Calculated properties

the Al-doped Σ9 (114)[1-10] symmetric tilt grain boundary in fcc Cu (substituting for Cu, 3.69 solute atoms per nm²) was studied in PBEsol + Landauer transport (remark: the same calculation in r2SCAN missed its lab check on pure metals' clean boundaries; a lower structure may exist; may not be converged), where its added area-specific resistance vs. the undoped boundary equals 0.065 fΩ m², its ASR (area-specific resistance) equals 0.182 fΩ m², its mean electron reflection probability equals 17.2 % and its area-normalized Landauer conductance equals 0.9407 ×10¹⁵ S/m².

aqueous-phase Si(CH2NH2)(OH)2-OSiH3 (before any attack on the bond shown by the dash, its lowest tautomer has a proton moved) was studied in B3LYP-D4/C-PCM, where its silicon–oxygen separation along the bond to the leaving group equals 1.664 Å.

An interstitial Si atom (Si_i) in anatase TiO2 (in the lowest form on its migration path) was studied in HSE06 hybrid DFT (remark: not checked against measurements), where its relaxation volume in charge state +4 with the Fermi level at the valence band maximum equals 14.1 Å^3 and its relaxation volume for q = +4, EF at the CBM equals 13.2 Å^3.

Within RPBE on rescaled r2SCAN geometries, a free-standing 1.16 nm thick (100) film of Ir [Fm-3m] (6 atomic layers, with 6.7 N atoms/nm² adsorbed in an ordered layer on the top face) (remark: this method missed its lab check on elements' work functions) is found to have a (Φ_top + Φ_bottom)/2 of 5.39 eV.

Within r2SCAN+rVV10, GaEt3 adsorbed on Ru(0001), with a quarter layer of O in hcp hollows (2×2) (coverage 0.99 per nm², intact) (remark: at best metastable, as a reacted form is lower in r2SCAN+rVV10) is found to have a closest bonding distance of adsorbate Ga to surface O of 2.06 Å, a closest bonding distance of adsorbate H to surface Ru of 2.01 Å, a maximum adsorption-induced C–H bond length change of 0.040 Å and a maximum adsorption-induced Ga–C bond length change of 0.027 Å.

BN* → B* + N* on Rh(111) was studied in rev-vdW-DF2, where its stretched B-N bond length in the TS geometry (bond breaking) equals 2.08 Å, its rigid-slab imaginary frequency at the first-order saddle point, given as a positive number equals 344 cm-1, its net Bader charge on the adsorbate in the activated complex equals -0.24 e and its ZPE correction to Ea,fwd equals -0.04 eV.

a polar orthorhombic ZrO2(001) thin film (space group Pca2_1) with silicon-terminated NiSi2(001) top and bottom electrodes shorted together (8 cation planes thick, fluorite-type NiSi2 strained to fit the film, abrupt single-domain model, polarization counted from cubic fluorite) was studied in PBEsol in Quantum ESPRESSO on r2SCAN+rVV10 geometries (remark: the same calculation in HSE06 missed its lab check; the electrode is strained by up to 5.8%; an electrode reconstructed), where its electron barrier height for polarization directed away from the interface equals 0.97 eV, its Schottky barrier for electrons ΦBn (P toward the contact) equals 0.91 eV, its hole barrier Φh at the interface with negative bound polarization charge equals 2.85 eV and its EF − EV at the interface that the polarisation points towards equals 2.91 eV.

The reaction C4H11O2Si* + H* → C4H10 + H2O2Si* at a full inhibitor layer of butyltrihydroxysilane (bound by Si(nBu)(OH)3 + H* → SiC4H11O2* + H2O; 2.8 per nm²) on amorphous SiO2 with 4.1 OH per nm² (1.45 nm² cell) was studied in optB88-vdW//r2SCAN+rVV10 (remark: r2SCAN+rVV10 missed its lab check on layers' densities and losses; a higher saddle may lie on the way; one patch of a glass that a learned potential made; the slab has a lower form), where its reaction barrier equals 2.67 eV.

Within HSE06 on r2SCAN geometries, hexagonal SiC (4H, P6₃mc) with 1.0×10²¹ Al atoms/cm³ occupying 2.08% of the C positions (periodic array of neutral dopants, site beside 4 Si (hexagonal), at the undoped r2SCAN lattice, site symmetry 3m, no spin-orbit coupling) (remark: not checked against measurements) is found to have a computed host bandgap before doping of 3.136 eV.

chlorine substituted for silicon at the (101) twin boundary in MnP-structured NiSi (1.98 solute atoms per nm²) was studied in r2SCAN + Landauer transport (remark: this method missed its lab check on pure metals' clean boundaries; a lower structure may exist; the solute changed the boundary's structure; may not be converged), where its added area-specific resistance vs. the undoped boundary equals 0.76 fΩ m², its ASR (area-specific resistance) equals 2.43 fΩ m², its mean electron reflection probability equals 60.3 % and its area-normalized Landauer conductance equals 0.2480 ×10¹⁵ S/m².

Within r2SCAN meta-GGA, polar orthorhombic (Pca21) HfO2 with Pb on 9.38% of the cation sites and compensating vacancies on 4.69% of the O sites (stress-free, one quasi-random Hf29Pb3O61 cell, uniform polarization reversal with the polar and spacer layers swapping roles) (remark: not checked against measurements) is found to have a switching barrier Eb of 65.5 meV per formula unit, an energy of the switched state referenced to the as-built state, dopants staying on the same sites of 48.7 meV per formula unit and a c-axis spontaneous polarization, half the polarization change on switching of 40.4 μC/cm².

gaseous IrF(NH2) (name: amidofluoroiridium) was studied in ωB97M-V without VV10//ωB97X-D3(BJ) (remark: a ground state's spin is unsure), where its permanent dipole moment equals 4.02 D.